Computed values

When iron at an interstitial site (Fe_i) in α-quartz SiO2 (No. 154) (charge +1, spin 3/2, about C2 symmetry, nucleus: Si with 4 O at 1.60 to 1.65 Å, 3.25 Å from the atom with the most spin, mean of 2 alike) is calculated with r2SCAN on HSE06 geometries, the net spin on the atom (in its Voronoi cell) is 0.001 electrons.
When an In atom (bonded to 5 O; to 6 O without the defect; 2.70 Å from the defect) at interstitial H (charge +1; as a hydroxyl; nearest metals Zn at 2.4 Å, Zn at 2.5 Å, Zn at 2.6 Å, Ga at 2.6 Å and In at 2.6 Å) in InGaZnO4 quenched into the amorphous state at 270 K ps⁻¹ is calculated with HSE06 on r2SCAN geometries (remark: such values missed their lab check, which had only other elements; a learned potential made the glass), the quadrupole coupling C_Q of ¹¹⁵In is -218 MHz.
We ran r2SCAN on r2SCAN+rVV10 geometries on an I atom (in HfI3; bonded to Hf, and to Hf of the surface; accepting 2 H bonds from O; one of 2 alike) of the adsorbed product of the step O-H* + HfI4 → O-HfI3* + HI on surface-hydroxylated m-HfO2(-111) (2.3 OH_t and 2.3 OH_br per nm²) (adsorbed at an areal density of 0.76/nm²) (remark: the product may have lower forms) and found that its Bader charge of I (ground state) is -0.62 e, its Bader charge of I (with the core hole, counting its charge) is 0.07 e, its adsorbate's gain of Bader electrons with the core hole (which overstates the charge transfer) is 0.23 and its range of the initial-state I 3d5/2 shifts over the like atoms (highest less lowest) is 0.17 eV.